DFT results

| Compound | Space group | System | Theory | Remark | Result | observed |
|---|---|---|---|---|---|---|
| free-standing (010) slab of polar orthorhombic (Pca21) HfO₂ with 2 cation layers | - | polar axis c, with 2 H2O taken up on each face per 26 Å² cell | one-shot HSE06 on r²SCAN+rVV10 orbitals and geometries | the same calculation in r2SCAN+rVV10 missed its lab check | surface energy (mean of both faces, relative to the crystal and free H2O at 0 K) -0.1 J/m² | - |
| β-Ga₂O₃ film (C2/m phase, (010) orientation, free-standing, 10 cation layers) | - | indexed on a 12.2 × 3.0 × 5.8 Å cell, with 3 NH3 taken up on each face per 69 Å² cell | PBEsol on r²SCAN+rVV10 geometries | not checked against measurements | surface energy (mean of both faces, relative to the crystal and free NH3 at 0 K) 0.3 J/m²; energy relative to the bulk β (C2/m) phase and free NH3 at 0 K 67.6 meV per cation; energy change from the bare film (per NH3 taken up, negative if favorable) -1.508 eV | - |
| WSi₂ | - | (4 3 -1) facet, C11b structure, unreconstructed, vicinal to (110), lowest-energy edge termination in PBEsol at midway chemical potentials, whose least coordinated atom is Si with 5 neighbours, stoichiometric | RPBE on rescaled PBEsol geometries | not checked against measurements | surface energy 2.2 J/m² | - |
| freestanding (001)-oriented rutile TiO₂ (P42/mnm) film 10 cation layers thick | - | 2×2 cell, with 8 HF taken up on each face per 84 Å² cell | r²SCAN on r²SCAN+rVV10 geometries | not checked against measurements | surface energy (mean of both faces, relative to the crystal and free HF at 0 K) -1.1 J/m²; energy change from the bare film (per HF taken up, negative if favorable) -1.658 eV | - |
| a free-standing (111) film of 5 cation layers cut from cubic (fluorite, Fm-3m) CeO2 | - | at -2% biaxial strain, bare | PBEsol on r²SCAN+rVV10 geometries | not checked against measurements | surface energy (mean of both faces, relative to the equally strained crystal) 0.7 J/m²; energy relative to the bulk cubic (fluorite, Fm-3m) phase without strain 234.2 meV per cation; energy of the equally strained crystal that it was cut from relative to the bulk cubic (fluorite, Fm-3m) phase without strain 13.9 meV per cation; magnitude of the difference between its faces' vacuum levels 0.00 eV | - |
| free-standing (11-20) La₂O₃ slab (hexagonal, P-3m1) comprising 8 cation layers | - | indexed on a 3.9 × 3.9 × 6.1 Å cell, with 2 HF taken up on each face per 41 Å² cell | HSE06 on r²SCAN+rVV10 geometries | not checked against measurements | surface energy (mean of both faces, relative to the crystal and free HF at 0 K) -0.8 J/m²; energy relative to the bulk hexagonal (P-3m1) phase and free HF at 0 K -254.7 meV per cation; energy change from the bare film (per HF taken up, negative if favorable) -2.364 eV | - |
| slab model of the tetragonal ZrO₂ (001) surface (P42/nmc, free-standing, 2 cation layers) | - | indexed on a 3.6 × 3.6 × 5.2 Å cell, with 2 H2O taken up on each face per 26 Å² cell | HSE06 on r²SCAN+rVV10 geometries | the same calculation in r2SCAN+rVV10 missed its lab check; it may have no barrier to the lower form; only metastable | surface energy (mean of both faces, relative to the crystal and free H2O at 0 K) 0.1 J/m²; energy change from the bare film (per H2O taken up, negative if favorable) -0.846 eV | - |
| unsupported (011) nanosheet comprising 8 cationic layers of m-Hf₀.₅Zr₀.₅O₂ (P21/c) | - | Hf and Zr in alternate planes, with 1 NH3 taken up on each face per 38 Å² cell | r²SCAN+rVV10 | not checked against measurements | surface energy (mean of both faces, relative to the crystal and free NH3 at 0 K) 1.1 J/m²; energy relative to the bulk monoclinic (P21/c) phase and free NH3 at 0 K 329.0 meV per cation; energy change from the bare film (per NH3 taken up, negative if favorable) -1.798 eV | - |
| Co (30-32) surface | P6₃/mmc | unreconstructed, terrace ending in a close pair of planes, vicinal to (10-11), lowest-energy edge termination in PBEsol, whose least coordinated atom is Co with 8 neighbours | LDA on rescaled PBEsol geometries | not checked against measurements | surface energy 3.1 J/m² | Co (Fm-3m): mean surface energy = 1.95 J/m² (solid-vapour, near melting point) |